Computed values

When the reaction O-H* + MoOCl4 → O-MoOCl3* + HCl on amorphous Al2O3 surface bearing 7.2 OH groups per nm² (1.11 nm² periodic slab, gas held at 10 Pa) is calculated with transition-state theory on rev-vdW-DF2//r2SCAN+rVV10 (remark: this method missed its lab check on sticking probabilities; includes a surface proton's move; one patch of a glass that a learned potential made; other bonds change too; the slab has a lower form), the log10 of the net rate per site in s⁻¹ at 150 °C, ignoring competing reactions is 4.2, the log10 of the net rate per site in s⁻¹ at 250 °C, ignoring competing reactions is 4.2, the log10 of the net rate per site in s⁻¹ at 350 °C, ignoring competing reactions is 4.1 and the log10 of the net rate per site in s⁻¹ at 450 °C, ignoring competing reactions is 4.1.
When inward migration of C at the CoSi2(111) surface with Si termination (carbon at 2.0 atoms per nm², moving from its lowest energy minimum at depths up to 2.58 Å to its lowest at depths of 2.58 to 5.16 Å) is calculated with rev-vdW-DF2 (remark: not checked against measurements; the thin clean slab is slightly more stable with its upper planes slid; the saddle leads to a state with a displaced host atom), the overall ΔE‡ (no ZPE correction) is 1.51 eV, the ZPE(TS) − ZPE(IS) is -0.03 eV and the prefactor of the rate constant at 300 °C is 7.3e+12 s⁻¹.
We ran HSE06-D3(BJ)//r2SCAN+rVV10 on the reaction B2H6(g) → BH3* + BH3(g) (dissociative adsorption) at two neighbouring atoms of a step's edge (bare Si and bare Si) on otherwise H-covered Si(001)-2×1 with unrebonded SB steps (4.73 nm² cell) (remark: r2SCAN+rVV10 missed its lab check on barriers; a spin crossing wasn't calculated; no saddle was found) and found that its surface reaction barrier from the adsorbed reactant, E_act is 1.33 eV and its E_a,overall incl. desorption (largest energy increase from any state to a later one) is 1.33 eV.
When the pre-reaction complex for the gas-phase abstraction reaction Al(CH3)2Cl + CH3 → Al(CH3)2 + CH3Cl (doublet spin state) is calculated with ωB97M-V//ωB97X-D3(BJ) (remark: not checked against measurements), the enthalpy minus the summed enthalpies of the isolated reactants, all at 298 K is -28.0 kJ mol⁻¹.
We ran r2SCAN+rVV10//rev-vdW-DF2 on the step in which adsorbed CH3CCH3 and adsorbed O react to give adsorbed CH3CCH2 and adsorbed OH on W(110) (remark: the same calculation in rev-vdW-DF2 missed its lab check) and found that its E_TS − E_IS, with the reactants adsorbed separately as the initial state is 1.28 eV.
When interstitial hydrogen near the interface between amorphous HfO2 and the underlying amorphous Al2O3 (z = 1.4 Å into a-Al2O3 (z = 0 at interface 2), nearest bonded atoms 1 O at q = +1 and 2 Hf at q = -1) is calculated with HSE06 (remark: one site in one model; its depth differs with its charge), the net spin moment of the cell at charge -1 is 0.00 μ_B, the shortest bond length of the H atom, to Hf, charge state -1 is 1.9 angstrom and the q_IAO(H), charge state -1 is -0.25 e.
We ran r2SCAN-D4//ωB97X-D3(BJ) on the reactant complex of the gas-phase reaction Si(CH3)2(N(CH3)2)2 + cyclo[NHSiH2NHSiH2] → Si(CH3)2(N(CH3)2)(cyclo[NSiH2NHSiH2]) + HN(CH3)2 (singlet; second reactant: a molecular model of a silazane ring of two Si; surface modeled: silicon nitride) (remark: not checked against measurements; a structure keeps a stray imaginary mode) and found that its enthalpy minus the summed enthalpies of the isolated reactants, all at 298 K is -22.8 kJ mol⁻¹.
We ran r2SCAN on an O atom (bonded to 1 In, 1 Ga and 2 Zn; 3.08 Å from the defect) at an O vacancy holding one H (charge +1; as H on metal; the missing O was bonded to 2 In, 1 Ga and 1 Zn; nearest metals Ga at 1.7 Å, Zn at 2.0 Å, In at 2.6 Å, In at 2.9 Å and Ga at 3.2 Å) in low-density amorphous InGaZnO4 (5.53 g/cm³) (remark: such values missed their lab check; a learned potential made the glass; the sign means little, as η is near 1) and found that its oxygen-17 quadrupolar coupling C_Q is -1.43 MHz and its η_Q is 0.94.
When the gas-phase reaction CH3NCHC(CH2)OH → CH2NCHC(CH2)OH + H is calculated with a collision-limit estimate on ωB97M(2)//PBE0-D3(BJ) with Lindemann falloff (remark: not checked against measurements), the log10 of an upper bound on the rate constant in s⁻¹ at 300 °C, in 100 Pa of N2 is -15.9.
We ran r2SCAN+rVV10 on Ba-doped tetragonal (P42/nmc) Hf0.5Zr0.5O2 with Ba on 6.25% of cation sites and compensating vacancies on 3.12% of O sites (fully relaxed Hf15Zr15Ba2O62 supercell, one special quasi-random structure) (remark: the tetragonal cell is distorted, and is tetragonal only on average) and found that its CN_eff(O) is 3.3 and its d_mean(O), bond length is 2.148 angstrom.
When an O atom (bonded to 3 Ga; 3.95 Å from the defect) at interstitial H (charge +1; as a hydroxyl; nearest metals Ga at 2.5 Å, Ga at 2.6 Å, Ga at 2.6 Å, Ga at 3.2 Å and Ga at 3.3 Å) in glassy Ga2O3 is calculated with r2SCAN (remark: not checked against measurements; a learned potential made the glass; without the cell's charged background, about 0.2 eV higher per unit of positive charge; with the core hole its sign may differ), the O 1s BE shift (initial state only) vs. mean O BE of the defect-free film is -0.01 eV and the O 1s binding energy shift without final-state effects, relative to the same atom in the absence of the defect is 0.19 eV.
When alpha-Ta5Si3 (I4/mcm) (r2SCAN structure) is calculated with LAK, the product of bulk resistivity and electron mean free path for current along a, with constant mean free path is 17.5 ×10⁻¹⁶ Ω m², the resistivity–mean free path product for transport along c, constant-λ approximation is 16.5 ×10⁻¹⁶ Ω m² and the resistivity × mean free path (constant MFP, based on direction-averaged conductivity) is 17.2 ×10⁻¹⁶ Ω m².
We ran r2SCAN on the chlorine interstitial (Cl_{i}) in tetragonal Ru2Al3 (I4/mmm) (lowest-energy site, Cl coordinated by 2 Al and 4 Ru, relative to gas-phase Cl2) (remark: not checked against measurements) and found that its solution energy E_sol excluding zero-point energy is 4.22 eV and its ZPE-corrected solution energy is 4.27 eV.
When F in place of one Si atom 4.2 Å below the Si-terminated TaSi2(10-12) surface is calculated with rev-vdW-DF2 (remark: this method missed its lab check on pure metals), the formation energy of substitutional F on the Si site relative to HF(g) − 1/2 H2(g) and Si(s) is 2.94 eV.
When cubic YMgCu4 (F-43m) (crystal structure from r2SCAN) is calculated with r2SCAN + Boltzmann transport with a constant mean free path (remark: not checked against measurements), the three-axis average of the transverse orbital MR at a field-mean free path product of 100 T nm is 0.93 %, the three-axis average of the transverse orbital MR at a field-mean free path product of 1000 T nm is 29 %, the longitudinal orbital magnetoresistance Δρ/ρ at Bℓ = 100 T nm, averaged over three axes is 0.39 % and the longitudinal orbital magnetoresistance Δρ/ρ at Bℓ = 1000 T nm, averaged over three axes is 9.1 %.
We ran PBEsol on Co diffusion along the Σ5(210)[001] symmetric tilt GB in bcc Nb (remark: the same calculation in r2SCAN missed its lab check) and found that its ΔE_sub of Co relative to the most stable Co state there is 0.20 eV, its relative energy of the substitutional Co–vacancy pair on Nb sites, referenced to the most stable Co state there is 0.85 eV and its energy of the Co interstitial/interstitialcy relative to the lowest-energy Co configuration there is 0.00 eV.
We ran transition-state theory on RPBE//r2SCAN+rVV10 on the reaction PH* → P* + H* (decomposition of an adsorbed fragment; the group's H moves to a surface Ge atom that is two bonds from its site) bridging the two atoms of one dimer (Ge and Ge) on Ge-terminated Si(001)-(2×1), clean apart from the reaction site, with Ge as the top atomic layer (in-plane supercell area 2.36 nm²) (remark: r2SCAN+rVV10 missed its lab check on barriers) and found that its common logarithm of the reaction rate constant over the barrier (s⁻¹) at T = 400 °C is 2.8, its common logarithm of the reaction rate constant over the barrier (s⁻¹) at T = 600 °C is 5.1, its common logarithm of the reaction rate constant over the barrier (s⁻¹) at T = 800 °C is 6.6 and its common logarithm of the reaction rate constant over the barrier (s⁻¹) at T = 1000 °C is 7.6.
When the gas-phase protolysis Al(N(CH3)2)3 + HCOOH → Al(N(CH3)2)2(HCOO) + HN(CH3)2 is calculated with ωB97X-D3(BJ), the distance between the newly bonded Al and O atoms in the first product is 1.94 angstrom, the Mayer bond order of the new Al-O bond in the first product is 1.20, the Al Hirshfeld charge (first product) is 0.56 e, the distance between the newly bonded H and N atoms in the second product is 1.01 angstrom and the Mayer bond order (MBO) of the newly formed H–N bond in the second product is 0.98.
We ran RPBE on rescaled r2SCAN geometries on a freestanding 1.21-nm-diameter nanowire oriented along the [100] direction of tetragonal niobium monophosphide (I41md) (modeled as a periodic Nb12P12 cell of 24 atoms) (remark: this method missed its lab check on elements' work functions) and found that its Φ is 4.08 eV.
We ran r2SCAN+rVV10 on a surface N atom (bonded to H and Si, and to Si of the adsorbate; level with the adsorbate-free surface's top heavy atom) beside the adsorbed product of the step N-H* + N-Si(SiCl3)Cl2* → (N)2Si(SiCl3)Cl* + HCl (earlier: Si2Cl6 binds at N-H and loses Cl as HCl; SiCl3 = trichlorosilyl) on β-Si3N4 (0001) with surface densities of 6.0 nm⁻² for NH2 and 6.0 nm⁻² for NH (θ = 0.67 nm⁻²) (remark: the product may have lower forms) and found that its N-H bond distance is 1.01 angstrom, its N-Si bond distance is 1.72 angstrom and its interatomic distance of the N-Si bond (substrate to adsorbate) is 1.70 angstrom.
When Mg segregated at the Σ5 (310)[001] symmetric tilt grain boundary in fcc Al (substitutional at an Al site 1.8 Å from the GB plane, one solute per 1.01 nm²) is calculated with r2SCAN (remark: this method missed its lab check), the segregation energy relative to a substitutional site in bulk Al (negative = favorable segregation) is -0.09 eV.
When H2 adsorbed on OH-terminated amorphous SiO2 (4.1 groups/nm²) bearing O-Ru(PhEt)(Et-chd·H)* formed from Ru(PhEt)(Et-chd) and O-H* (in-plane cell area 1.45 nm²) is calculated with r2SCAN+rVV10 (remark: not checked against measurements; one patch of a glass that a learned potential made; the precursor's own reaction is doubtful; the slab has a lower form), the molecular ΔE_ads (negative for binding) is -0.07 eV.
We ran harmonic transition-state theory on RPBE//rev-vdW-DF2 on the reaction Al(CH3)3Cl* + TiCpCl2* → Ti(CH3)CpCl2* + Al(CH3)2Cl* on Al-terminated γ-TiAl(110) (remark: may include the slab's own magnetism; a lower minimum lies just before the saddle; only an estimate, as no saddle converged) and found that its log10 of the forward rate constant in site⁻¹ s⁻¹ at 200 °C and unit coverages is 2.7, its log10 of the forward rate constant in site⁻¹ s⁻¹ at 300 °C and unit coverages is 4.8 and its log10 of the forward rate constant in site⁻¹ s⁻¹ at 400 °C and unit coverages is 6.3.
When Pt on Ti's site in TiN (Fm-3m) is calculated with r2SCAN, the q_Bader(Pt) is 0.15 e, the magnetic moment on the Pt atom is 0.0 μ_B, the Ω_rel is 6.8 Å^3 and the closest Pt-N contact is 1.93 angstrom.